Computed values

Crystal	Space group	System	Theory	Remark	Result
I4mm BaSrTi2O6(110) [perovskite (100)] on Pa-3 RuS2(100)	-	-	r2SCAN+rVV10 with HSE06 band edges	-	valence band lineup (BaSrTi2O6 measured from RuS2) -0.467 eV; conduction band lineup (BaSrTi2O6 measured from RuS2) 1.09 eV
CaCd2As2(0001)/Cs2ZrCl6(111) stack	-	-	r2SCAN+rVV10	-	work per unit area to separate the interface into two free surfaces 0.354 J/m2; shortest distance across the interface 3.02 angstrom; interface dipole potential 0.368 eV
Fm-3m TiC(100) on P42/mnm MgF2(100)	-	-	r2SCAN+rVV10	this method failed a lab check: work of separation	work per unit area to separate the interface into two free surfaces 0.870 J/m2
SrHf0.75Ti0.25O3/Ba0.5Sr0.5Zr0.75Sn0.25O3 on SrHf0.75Ti0.25O3(001)	-	-	a dielectric-dependent hybrid + SOC	-	valence band lineup (SrHf0.75Ti0.25O3 measured from Ba0.5Sr0.5Zr0.75Sn0.25O3) 0.279 eV; computed band gap of SrHf0.75Ti0.25O3 4.86 eV; computed band gap of Ba0.5Sr0.5Zr0.75Sn0.25O3 6.15 eV
InAlTe3	Cc	-	DFT-HSE06	-	computed direct band gap 1.86 eV; computed SOC-corrected band gap 1.43 eV
ZnO/Mg0.375Cd0.25Zn0.375O heterojunction on a (0001) ZnO substrate	-	-	HSE06 + SOC	-	conduction band lineup (Mg0.375Cd0.25Zn0.375O measured from ZnO) -0.125 eV; computed band gap of ZnO 2.47 eV; computed band gap of Mg0.375Cd0.25Zn0.375O 2.67 eV
RuB2(001)/LiNbO3(11-20) stack	-	-	r2SCAN+rVV10	this method failed a lab check: work of separation	work per unit area to separate the interface into two free surfaces 1.75 J/m2
Y2TiSnO7	Imma	-	DFT-r2SCAN	-	net spin moment 0.00 Bohr magnetons per atom
intermetallic Rh3Ir2	#11	-	DFT-r2SCAN	-	E_f -0.02 eV atom⁻¹
vertical LaOI/HgI2 heterostructure of monolayers	-	-	HSE06 with r2SCAN's spin-orbit shift	-	computed band gap of HgI2 2.56 eV; computed band gap of LaOI 4.50 eV
Al0.9Pr0.1O1.5/GaN	-	-	r2SCAN with hybrid band edges	a learned potential made the glass; this method failed a lab check: barrier for electrons; 4f levels left out	electron barrier height 2.64 eV
Ge0.1Zr0.9O2/GaN	-	-	r2SCAN with hybrid band edges	a learned potential made the glass; this method failed a lab check: barrier for electrons	electron barrier height 1.35 eV
cubic ZrO2(111) grown on Li2O(111)	-	-	r2SCAN+rVV10 with HSE06 band edges	-	valence band lineup (ZrO2 measured from Li2O) 0.0897 eV; conduction band lineup (ZrO2 measured from Li2O) -1.58 eV
barium palladium oxide BaPdO3	#221	(111) surface plane	DFT-r2SCAN	-	surface energy σ 1.14 J/m2
Pnma SrZnO2(001) on Pnma SrY2O4(100)	-	-	r2SCAN+rVV10	-	work per unit area to separate the interface into two free surfaces 1.29 J/m2; shortest distance across the interface 2.24 angstrom; interface dipole potential 1.64 eV
AgAlS2(101)/SrTiO3(110) stack	-	-	r2SCAN+rVV10	-	work per unit area to separate the interface into two free surfaces 0.796 J/m2; shortest distance across the interface 1.74 angstrom; interface dipole potential 0.920 eV